First-principles data

| compound | space group | case | theory | remark | result |
|---|---|---|---|---|---|
| Ba2CoN2 | I4/mmm | (001) surface, 6.3 Å film | PBEsol | - | N(E) within ~0.2 eV of EF 0.458 states/eV per atom; spin polarisation near the Fermi level 88.22 %; largest local spin magnetic moment μ_spin 0.812 μ_B; magnetocrystalline anisotropy energy (MAE, easy axis positive) -0.013 meV/atom; areal magnetocrystalline anisotropy energy density of the film (easy axis positive) -0.063 mJ/m²; atomic orbital magnetic moment (most magnetic element) -0.002 μ_B |
| Sr6ZrO8 | Fm-3m | - | PBEsol | - | elastic stiffness coefficient c44 55.84 GPa; isotropic Poisson ratio (VRH) 0.240 |
| Nb2VSe4 | C2/m | (010) surface, 3.4 Å film | MACE-MPA-0 (machine-learned potential) | not the ground state | surface energy per unit area 0.60 J/m² |
| CaAu6Zn6 | C2/m | neutral Zn vacancy (site 1 of 2), 26-atom cell | HSE06 | - | N(E) within ~0.4 eV of EF 0.263 states/eV per atom |
| BeCd3O4 | Pmn21 | - | r2SCAN | - | unit-cell edge length a 6.667 Å; b lattice parameter 5.839 Å; lattice parameter c 5.415 Å |
| (100) BaMgAg surface | P4/nmm | 11.7 Å slab | HSE06 | doubtful | N(E) within ~0.2 eV of EF 0.616 states/eV per atom |
| germanium(IV) sulfide | P4_2/nmc | Li(Ge) defect, 1 of 8 replaced | r2SCAN+D3(BJ) | doubtful | total magnetic moment per cell 0.114 μ_B; largest local spin magnetic moment μ_spin 0.012 μ_B |
| SrRh2SiGe | I4mm | Vac(Ge)^{×} defect, 25-atom supercell, elemental reference states | r2SCAN | - | E_f 2.74 eV |
| Rh5Pd | P4/mmm | (110) surface, 3.8 Å film | PBEsol | - | surface energy per unit area 2.66 J/m² |
| Si8CGe7 | Cm | - | HSE12s | - | N(E) within ~0.4 eV of EF 0.031 states/eV per atom |
| (010) Hf6CoPd2 surface | Amm2 | 20.6 Å slab | HSE06 | - | electron work function 4.26 eV |
| (10-10) ZrNiAl surface | P-62m | 5.9 Å slab | r2SCAN | - | electron work function 3.60 eV |
| HfZr4NbN6 | P3m1 | P(N) defect (site 6 of 6), 1 of 18 replaced | optB88-vdW | - | N(E) within ~0.4 eV of EF 0.339 states/eV per atom |
| Sc5Ag4Sn | P4/mmm | - | HSE06 | - | mean atomic volume 20.7 Å^3/atom |
| Sr2IrO3 | Immm | (100) surface, 7.3 Å film | PBEsol | - | N(E) within ~0.2 eV of EF 0.424 states/eV per atom |
| SrNbIr | P4/nmm | Zr(Nb) defect, 1 of 8 replaced | HSE06 | - | energy of substitution -0.56 eV |